DFT results

Y3Mg3IrPd2 in P-62m, hexagonal by DFT (r2SCAN) → average net Bader charge per Y atom 1.60 e, average net Bader charge per Mg atom 1.40 e, average net Bader charge per Ir atom -3.86 e, average net Bader charge per Pd atom -2.58 e